According to PBEsol, AuKC₂ (P4/mmm, no. 123) has a calculated band gap of 1.76 eV.

At the MS2 level, CGe₄Si (P3m1, no. 156) shows a density of states within about 0.2 eV of the Fermi level of 0.075 states/eV per atom.